Computed values

Q: What does r2SCAN give for Ga3BP4 [R3m] (uniaxial strain ∥ [0001]: -1%) (remark: doubtful)?
A: The mean electronic relative permittivity is 9.561 and the long-wavelength refractive index (mean over directions) is 3.092.